Calculated properties

crystal & symmetry & method & result \\
\hline
AlV$_{4}$Se$_{8}$ & F-43m & r²SCAN & site moments (V) 1.28 μB \\
K$_{2}$Zr$_{2}$O$_{5}$ & Pnna & r²SCAN & electron mass (along b) 1.2 m_e; electron mass (along c) 1.8 m_e; electron mass (along a) 2.2 m_e \\
Mg$_{2}$Mn(PO$_{4}$)$_{2}$ & P2$_{1}$/c & r²SCAN+U & mean spins with what they induce (Mn) 5 μB \\
C$_{13}$H$_{12}$Cl$_{2}$N$_{4}$OS & P-1 & r²SCAN+rVV10 & mean electron mass 8.70 m_e \\
HfTiCu2Ge4 & P4mm & r²SCAN & states at the Fermi level per eV per atom of its element (Hf 5d) 0.74; states at the Fermi level per eV per atom of its element (Ti 3d) 1.16; states at the Fermi level per eV per atom of its element (Cu 3d) 0.14; states at the Fermi level per eV per atom of its element (Ge 4s) 0.020; states at the Fermi level per eV per atom of its element (Ge 4p) 0.25 \\
La$_{3}$RuAl & P-1 & r²SCAN & unscreened plasma energy of free electrons 2.18 eV; least unscreened plasma energy over polarisations 1.88 eV; lowest plasmon 11.51 eV; plasmonic quality −ε1/ε2 at 633 nm 0.15; sunlight absorbed by an opaque piece 40 %; daylight through a 10 nm film 22 % \\
C$_{17}$H$_{17}$N$_{3}$OS & P-1 & r²SCAN+rVV10 & field gradient Vzz (O) -13.1 ×10²¹ V/m²; field gradient's asymmetry (O) 0.60; quadrupole coupling size (O) 8.08 MHz; highest NQR line (O) 2.29 MHz; field gradient Vzz (S) 16.1 ×10²¹ V/m²; field gradient's asymmetry (S) 0.62 \\
YbBi$_{2}$O$_{4}$I & P4/mmm & r²SCAN & shear modulus 42.5 GPa; Young's modulus 107 GPa; Poisson ratio 0.26; density 8.90 g/cm³; hydrostatic bulk modulus 67.3 GPa; universal anisotropy index 1.2 \\
Ta$_{2}$Sn & I4/mmm & r²SCAN & field gradient Vzz (Ta) -12.7 ×10²¹ V/m²; field gradient's asymmetry (Ta) 0.00; quadrupole coupling size (Ta) 973 MHz; highest NQR line (Ta) 209 MHz; field gradient Vzz (Sn) -4.47 ×10²¹ V/m²; field gradient's asymmetry (Sn) 0.00 \\
Mn$_{2}$NbSi & Fm-3m & r²SCAN & electrons per atom (filled shells, Mn 3d) 5.8; band centre from the Fermi level (filled shells, Mn 3d) -2.73 eV; electrons per atom (filled shells, Nb 4d) 4.5; band centre from the Fermi level (filled shells, Nb 4d) -2.89 eV; electrons per atom (filled shells, Si 3p) 3.2; band centre from the Fermi level (filled shells, Si 3p) -4.22 eV \\
AgZn$_{8}$Ga$_{2}$ & C2/m & r²SCAN & field gradient Vzz (Ag) 3.92 ×10²¹ V/m²; field gradient's asymmetry (Ag) 0.67; field gradient Vzz (Ga) -7.58 ×10²¹ V/m²; field gradient's asymmetry (Ga) 0.51; quadrupole coupling size (Ga) 31.3 MHz; highest NQR line (Ga) 16.3 MHz \\
MgGa2SnO6 & R3 & r²SCAN & distance to the next valence band 0.07 eV \\
La$_{3}$Fe$_{2}$Ge$_{7}$ & Cmmm & r²SCAN & density 6.94 g/cm³ \\
TlMnIBr2 & P21/m & r²SCAN+U+rVV10 & electron mass (at 2° from c) 0.26 m_e; electron mass (along b) 1.7 m_e; electron mass (at 2° from the normal to the bc plane) 6.5 m_e \\
Zr$_{3}$RhAu$_{2}$Al$_{3}$ & P-62m & r²SCAN & bulk modulus 150 GPa \\
YNi$_{2}$RuGa$_{4}$ & R-3m & r²SCAN & states at the Fermi level 0.42 per eV per atom \\
Ba$_{2}$Au$_{5}$Ga & I4mm & r²SCAN & states at Fermi level with spin-orbit coupling 0.40 per eV per atom \\
Y$_{5}$Co$_{2}$In$_{2}$ & P-1 & r²SCAN & energy of formation -0.27 eV/atom \\
CrSn$_{2}$F$_{11}$ & Iba2 & r²SCAN+U & mean spins with what they induce (Cr) 3 μB \\
La$_{3}$Y$_{2}$ & R-3m & r²SCAN & elastic constant (C11) 61.1 GPa; elastic constant (C12) 14.4 GPa; elastic constant (C13) 8.9 GPa; elastic constant (C33) 65.9 GPa; elastic constant (C44) 20.0 GPa; elastic constant (C14) -10.1 GPa \\
CoPtGeAs & P3m1 & r²SCAN & field gradient Vzz (Co) -0.16 ×10²¹ V/m²; field gradient's asymmetry (Co) 0.50; quadrupole coupling size (Co) 1.59 MHz; highest NQR line (Co) 0.333 MHz; field gradient Vzz (Ge) 4.76 ×10²¹ V/m²; field gradient's asymmetry (Ge) 0.02 \\
SrRhSbO6 & P312 & r²SCAN & gap slope with pressure -1.5 meV/GPa; computed gap slope with log volume 0.13 eV; computed least direct gap slope with log volume -0.12 eV; log moment slope with log volume 0.12; hydrostatic bulk modulus 90.5 GPa \\
LaAu$_{2}$Sn$_{2}$ & P2$_{1}$/m & r²SCAN & nearest neighbours (Au–Sn) 2.66 Å; nearest neighbours (La–Au) 3.27 Å \\
Sc$_{5}$CSe$_{4}$ & I4/mmm & r²SCAN & states at the Fermi level 0.39 per eV per atom \\